Simulation summary

crystal  symmetry  case  theory  calculated bandgap energy [eV]
LaHg2  P6/mmm  (11-20) surface, 10.0 Å film  DFT-r2SCAN  0.00
ZrUS2Se2  Pmn2_1  -  DFT-PBEsol  0.00
MgHfBi(1 0 0)  P4/nmm  6.5 Å film  HISS+SOC  0.00
Nb5Pd4As4  -  (110) film, about 7 Å thick  DFT-HSE06  0.00
TaAuAg  -  (110) film, about 8 Å thick  DFT-HSE06  0.00
Y2TeSe  P63/mmc  (11-20) surface, 10.2 Å film  DFT-PBEsol  0.00
Sc6Sn2O(1 1 1)  Fm-3m  10.2 Å film  DFT-HSE06  0.00
Pb3Sn2S2Te3(0 1 0)  Cm  6.5 Å film  HISS+SOC  0.59